Crystal; Symmetry; Case; Theory; Remark; Result
clean Si(001)-2×1; -; "reaction In(CH3)3(g) → In(CH3)2* + CH3* (dissociative adsorption; the two halves go to the two atoms of one dimer) at whichever two nearby dimer atoms give the lowest path (bare Si and bare Si), 2.36 nm² cell"; HSE06-D3(BJ)//r2SCAN+rVV10; not checked against measurements; "adsorption energy before reaction (negative if bound) -0.75 eV; reaction energy (from the separated reactants to the product) -3.26 eV; reaction energy (from the separated reactants to the product, at the best site found) -3.41 eV"
wurtzite aluminum nitride; -; Alᵢ, charge +1, atom: Al with 4 N at 1.84 to 1.97 Å and 1 Al at 2.49 Å, bonded to the defect's own Al; r2SCAN ΔSCF; such values missed their lab check, which had only other elements; "core-level Al 2p binding-energy shift (relative to the perfect crystal) 0.99 eV; initial-state part of the Al 2p shift (relative to the perfect crystal) 1.04 eV; final-state (screening) part of the Al 2p shift (relative to the perfect crystal) -0.05 eV"
sphalerite-type AlN with Mg and Si occupying 25% and 25% of the cation sublattice, respectively; -; stress-free, one quasi-random Al24Mg12Si12N48 cell; LDA; not checked against measurements; energy relative to the wurtzite phase 48.7 meV per formula unit
Ca-Ta co-doped wurtzite GaN with 33.3% Ca and 16.7% Ta on the cation sites; -; stress-free, one quasi-random Ga24Ca16Ta8N48 cell, single domain; PBEsol; "the same calculation in r2SCAN+rVV10 missed its lab check; uncertain, as one strain is very soft"; "piezoelectric constant d31 -8.1 pm/V; piezoelectric constant d15 -6.7 pm/V"
amorphous In-Zn-O with In:Zn = 1:1; -; "O atom (bonded to 1 In and 2 Zn; 1.72 Å from the defect) at interstitial H (charge +1; as a hydroxyl; nearest metals In at 2.5 Å, In at 2.7 Å, In at 2.7 Å, Zn at 2.8 Å and Zn at 2.9 Å)"; LAK on r2SCAN geometries; "such values missed their lab check; a learned potential made the glass; includes a lasting rearrangement of the glass"; quadrupole coupling C_Q of ¹⁷O -2.96 MHz
third transition state in the aqueous cleavage of the Si-N bond of Si(NH2)3-NHCH3 (a cluster model of SiCN) by F⁻; -; "3 further explicit waters, etchant at 1 mol/L, associative path; at this point: Si-N breaks"; ωB97M-V/SMD//B3LYP-D4; -; "Si-N Wiberg bond order (bond to the leaving group) 0.06; intrinsic atomic orbital charge on the central Si 1.84 e; intrinsic atomic orbital charge on the leaving N -0.69 e"
α-In₂Se₃ homobilayer in the AcBbA BcCaB configuration with both tetrahedrally coordinated sides at the interface; -; at +4% biaxial strain, sites lettered from the bottom, anions in capitals; HSE06 on r2SCAN+rVV10 geometries; not checked against measurements; "valence band maximum relative to the vacuum above (at 0.41 of the way from Γ to M) -7.099 eV; share of the valence band maximum on layer 1 from the bottom 99 %; share of the valence band maximum on layer 2 from the bottom 1 %; conduction band minimum relative to the vacuum above (at Γ) -6.021 eV; share of the conduction band minimum on layer 1 from the bottom 46 %; share of the conduction band minimum on layer 2 from the bottom 55 %"
aqueous cleavage of the Sn-O bond of Sn(CH3)(OH)2-OSn(OH)2CH3 (a cluster model of a tin-oxo resist) by oxalic acid; -; 3 further explicit waters, etchant at 1 mol/L, a path on which the metal first binds the new group; B3LYP-D4/C-PCM; "this method missed its lab check; the metal has fewer neighbors than in many solids, so may react far more easily than its film; the metal may hold too few waters; ωB97M-V's barriers on metals are below measured ones; forms with a further bridge, which can be much lower, were left out"; Gibbs energy rise at 25 °C (between the two points that set ωB97M-V's barrier) 32.1 kJ/mol
amorphous SiO2 on amorphous InGaZnO4; -; "Si atom (bonded to 1 H at 1.47 Å and 3 O at 1.61 to 1.66 Å; bonded to the added H; 1.6 Å into the amorphous SiO2 from the interface) at an O vacancy with added 2 H (charge +2; 1.0 Å into the amorphous SiO2 from the interface) in a stack"; HSE06 ΔSCF; "atoms' shifts narrowly missed their lab check; one small model of the interface; includes a wider rearrangement of the stack; the frozen core made Si's shifts 12% too large in test molecules"; core-level Si 2p binding-energy shift (relative to the same atom without the defect) 0.00 eV
one In atom on free-standing monolayer 1H-MoSe2 with two Se vacancies, one in each face and as close as they can be; -; -; rev-vdW-DF2 on r2SCAN+rVV10 geometries; "the same calculation in r2SCAN+rVV10 missed its lab check; the top is a crossing of two electronic states"; "energy relative to the free atom (at the transition state for passing through) 0.41 eV; energy relative to an adatom on the pristine sheet (at the transition state for passing through) 1.48 eV"
gas-phase reaction Mg(NMe2)2 + NH3 → Mg(NH2)(NMe2) + HNMe2; -; -; PBE0-D3(BJ); not checked against measurements; "reaction enthalpy at 298 K -9.6 kJ/mol; reaction entropy at 298 K and 1 bar 31 J/(mol K)"
gas-phase dissociation Nb(NtBu)(NEt2)2 → Nb(NEt2)2 + NtBu; -; -; PBE0-D3(BJ)//ωB97X-D3(BJ); not checked against measurements; bond dissociation energy at 0 K 5.14 eV
a free-standing (110) film of 16 cation layers cut from polar orthorhombic (Pca21) ZrO2; -; polar axis c, bare; one-shot HSE06 on r2SCAN+rVV10 orbitals and geometries; "not checked against measurements; the k-mesh can miss a band edge"; "ionisation energy (mean of both faces) 6.56 eV; electron affinity (mean of both faces) 1.40 eV; theoretical band gap (counting any surface states) 5.16 eV"
sinoite (disilicon dinitride oxide); -; v_N, net spin 0 μB at charge -1 and 1 μB at charge -2; HISS; this method missed its lab check; "transition level above valence band (-1/-2) 6.80 eV; transition level below conduction band (-1/-2) 0.63 eV"
rhodium; Fm3̄m; freestanding 1.21 nm (110) film, 9 atomic layers, 300 K, current along [1-10]; PBEsol + non-self-consistent spin-orbit coupling on rescaled r2SCAN geometries; "not checked against measurements; functionals differ widely on its moments"; "ballistic conductance per width 25.6 G₀/nm; ballistic conductance per cross-sectional area 1.65 ×10¹⁵ S/m²; ratio to the bulk's ballistic conductance per area 0.723; ratio to the bulk's conductivity (at the same constant relaxation time) 0.518"
CoSb2; Pnnm; r2SCAN structure, axes c < a < b; r2SCAN+SOC + Boltzmann transport with a constant mean free path; "the same calculation in r2SCAN missed its lab check; a component's sign depends on the scattering that is assumed; so anisotropic that a polycrystal's value can lie far from the mean"; "ordinary weak-field Hall coefficient at 295 K (negative if electron-like) (field along a) 0.834 ×10⁻¹⁰ m³/C; ordinary weak-field Hall coefficient at 295 K (negative if electron-like) (field along b) 0.916 ×10⁻¹⁰ m³/C; ordinary weak-field Hall coefficient at 295 K (negative if electron-like) (field along c) 21.6 ×10⁻¹⁰ m³/C; ordinary weak-field Hall coefficient at 295 K (negative if electron-like) (averaged over directions) 7.80 ×10⁻¹⁰ m³/C"
fluorinated monoclinic HfO2(-111), with 18.3 F per nm²; -; "surface Hf atom (bonded to 3 O and 4 F, and to O of the adsorbate; 2.2 Å below the adsorbate-free surface's top heavy atom) beside intact adsorbed RuO4, coverage 0.76 per nm²"; r2SCAN ΔSCF on r2SCAN+rVV10 geometries; "its lab check passed, but had no case like this; the surface is metastable, as it has a lower form; its calibration, in a metal, may not carry over; a bond of the surface opens; less sure for a transition metal in a compound"; core-level Hf 4f7/2 binding energy (from the vacuum level of the adsorbate-free surface, calibrated to one measured line) 24.83 eV
rupture of the Si–N linkage of Si(OH)₃–NHSi(OH)₃ (a molecular model of silicon nitride) on reaction with the F⁻ ion in water; -; 3 further explicit waters, etchant at 1 mol/L, associative path; LC-ωPBE-D3(BJ)/SMD//B3LYP-D4; "this method missed its lab check; the change with temperature is unreliable; ωB97M-V's Si-N barriers are far below those from measured etch rates"; log10 of the Eyring rate per bond in s⁻¹ (80 °C, 1 mol/L of etchant) 2.5
hydroxylated (0001) slab of hexagonal La₂O₃ bearing 10.0 OH per square nanometer of surface; -; reaction O-H* + Hf(NMe2)4 → O-Hf(NMe2)3* + HNMe2 (first ligand exchange), 1.20 nm² cell; transition-state theory on r2SCAN+rVV10; "this method missed its lab check on barriers; the products lie above the transition state"; "log10 of the rate constant of crossing the barrier in s⁻¹ (from the adsorbed state, 100 °C) 9.4; log10 of the rate constant of crossing the barrier in s⁻¹ (from the adsorbed state, 200 °C) 10.0; log10 of the rate constant of crossing the barrier in s⁻¹ (from the adsorbed state, 300 °C) 10.4; log10 of the rate constant of crossing the barrier in s⁻¹ (from the adsorbed state, 400 °C) 10.7"
elementary step MoCl₅(ads) + H(ads) → MoCl₄(ads) + HCl(ads) on tetragonal MoSi₂(112) with Si termination; -; -; optB88-vdW//rev-vdW-DF2; this method puts whole depositions too far uphill; reaction energy (each species adsorbed separately) 1.21 eV
tetragonal BaTiO₃(001) film (space group P4mm) between two short-circuited SrO-terminated SrRuO₃(001) electrodes; -; 17 cation planes thick, ending in TiO2, at -0.6% biaxial strain, cubic perovskite SrRuO3 strained to fit the film, abrupt single-domain model; PBEsol with a finer k-mesh on r2SCAN+rVV10 geometries; "the same calculation in HSE06 missed its lab check; sensitive to spin; a band edge may be pinned at the Fermi level"; "electron barrier (interface that the polarization points away from) 0.92 eV; electron barrier (interface that the polarization points toward) 0.12 eV; hole barrier (interface that the polarization points away from) 0.90 eV; hole barrier (interface that the polarization points toward) 1.70 eV"
gas-phase dissociative electron attachment e⁻ + In(NMe2)3 → In(NMe2)2⁻ + NMe2; -; -; r2SCAN-D4//ωB97X-D3(BJ); not checked against measurements; thermochemical threshold energy at 0 K 0.00 eV
HF-mediated Si–Sn bond scission in the SiGeSn model cluster SiH₂(OH)-SnH₃ in water; -; 3 further explicit waters, etchant at 1 mol/L, associative path; ωB97M-V/SMD//B3LYP-D4; "this method missed its lab check; in ωB97M-V/SMD it lies below a neighboring minimum, so is no barrier from that side"; "Gibbs energy of the first transition state relative to the separated reactants (Si-F forms and 2 H transfers, 25 °C) 52.8 kJ/mol; Gibbs energy of the second transition state relative to the separated reactants (2 H transfers, 25 °C) 51.0 kJ/mol"
NH2NH adsorbed on Ru(0001) precovered with 1.9 chd per nm²; -; 1.59 nm² cell, chd: 1,3-cyclohexadiene; RPBE//rev-vdW-DF2; the same calculation in rev-vdW-DF2 missed its lab check on clean surfaces; formation energy (against NH3(g) and H2(g)) 1.53 eV
Cu substituting for Co at the coincidence interface of Si-terminated CoSi2(111) with Ti(0001); -; one solute atom per 0.86 nm², matched at 7:12 surface cells, rotated by 10.9°, Ti strained by -2.2% and -2.2%; r²SCAN; "this method missed its lab check; an idealized interface, with no sites tried inside the Ti; the partner has distorted; the fracture surfaces are metastable; the host has moments that may be an artifact; the interface was relaxed in a higher electronic state; the conductor would break within itself first"; "Rice-Wang change in the work of separation per solute atom (negative if embrittling) (solute on the CoSi2 fracture surface) -0.57 eV; change in the work of separation per area (solute on the CoSi2 fracture surface) -0.11 J/m²"
elementary step AlHCl₂* + * → AlCl₂* + H* on Mo(110); -; -; harmonic transition-state theory on rev-vdW-DF2; this method missed its lab check on barriers; "log10 of the forward rate constant in s⁻¹ (200 °C) 12.6; log10 of the forward rate constant in s⁻¹ (300 °C) 12.7; log10 of the forward rate constant in s⁻¹ (400 °C) 12.8; log10 of the backward rate constant in s⁻¹ (300 °C, per site at unit coverages) 10.8; log10 of the reaction probability per collision from the gas (300 °C) 0.0"
As dangling bond (backed by one As, one Ga and one In) with added Cl near the interface of Al2O3 on As-terminated In0.5Ga0.5As(001); -; 0.9 Å into the In0.5Ga0.5As from interface 1, the upper As-terminated (001) face of In0.5Ga0.5As against Al2O3; r²SCAN; "one site in one model; the site was built around H, so may be tight; a lower structure may be missing; the passivant doesn't stay bonded at the defect; the defect moves or rebonds away from this site; not checked against measurements"; "binding energy (positive if bound) relative to a free Cl atom (charge -1 before and after) 3.22 eV; binding energy (positive if bound) relative to a free Cl atom (Fermi level at the VBM of In0.5Ga0.5As) 3.22 eV; binding energy (positive if bound) relative to a free Cl atom (Fermi level at mid-gap of In0.5Ga0.5As) 3.22 eV; binding energy (positive if bound) relative to a free Cl atom (Fermi level at the CBM of In0.5Ga0.5As) 3.26 eV"
beta-silicon nitride; -; Hᵢ, charge +1, C3 symmetry, local vibrational mode: the 2nd highest of 3, a bend or wag of H across its bond to N, 2-fold degenerate; RPBE at r2SCAN's lattice; -; harmonic wavenumber 1348 cm-1
OH⁻-mediated Ga–O bond scission in the Ga₂O₃ model cluster GaF₂(H₂O)-OGa(OH)₂(H₂O) in water; -; 3 further explicit waters, etchant at 1 mol/L, hydrolysis; PBE0-D3(BJ)/SMD//B3LYP-D4; "this method missed its lab check; includes the metal's uptake of water; the metal may hold too few waters; forms with a further bridge, which can be much lower, were left out"; "Gibbs energy of the reactant complex relative to the separated reactants (25 °C) -65.9 kJ/mol; Gibbs energy of the transition state relative to the separated reactants (Ga-O breaks, 25 °C) -40.2 kJ/mol; Gibbs energy of the product complex relative to the separated reactants (25 °C) -54.4 kJ/mol"
gas-phase dissociation NtBu → (CH3)2CN + CH3; -; parent molecule: tert-butylnitrene; r2SCAN-D4//ωB97X-D3(BJ); not checked against measurements; bond dissociation energy at 0 K 0.61 eV
reaction Al(acac)I2* → AlI2* + acac* on Al-terminated θ-CuAl2(001); -; acac: acetylacetonate; harmonic transition-state theory on r2SCAN+rVV10//rev-vdW-DF2; "the same calculation in rev-vdW-DF2 missed its lab check on barriers; the surface itself rearranges; DFT didn't follow the whole path"; log10 of the backward rate constant in s⁻¹ (300 °C, per site at unit coverages) 5.6
iridium; Fm3̄m; freestanding 1.78 nm (111) film, 8 atomic layers, with 7.8 O atoms/nm² adsorbed in an ordered layer on the top face; RPBE on rescaled r2SCAN geometries; not checked against measurements; adsorption energy per O atom (against ½ O2, negative if bound, without zero-point energy) -1.30 eV